Pd5Cu2Sb [I4/mmm]; PBEsol+DMFT; long-time d-shell moment in the paramagnet (maximum over sites) 0.020 μB; highest instantaneous on-site magnetic moment of the d electrons 0.664 μB; m*/m_band 1.028
CoNi [Pm-3m, No. 221]; PET-OMat-S (machine-learned potential); ΔE relative to P4/nmm 157.4 meV atom⁻¹